{"compound": "WV₂IrO₈", "space_group": "Imm2", "method": "PBEsol+DMFT", "largest lasting moment of a d shell in the paramagnet [μB]": 1.606, "largest instantaneous moment of a d shell [μB]": 2.041}
{"compound": "CsTaI₆", "space_group": "C2/c", "system": "neutral vacancy on the iodine sublattice (V_I) (site 1 of 3), 32-atom cell", "method": "DFT (PBEsol)", "net spin moment of the cell [μB]": 1, "largest spin moment on one atom [μB]": 0.447}